GLLB-SC predicts that silver niobium oxide (AgNbO₃) [R3̄] has an electron effective mass of 1.15 m0.

LDA predicts that Hf1 Pt3 S3 Se5 [Pm] (remark: doubtful: the gap is so narrow that the bands may be inverted) has an electron effective mass of 0.42 m0.

LDA gives SnGeSi2O8 [P-1] an electron effective mass of 0.33 m0.

PBE predicts that O4 Si1 Sn1 [P2₁] has an electron effective mass of 0.60 m0.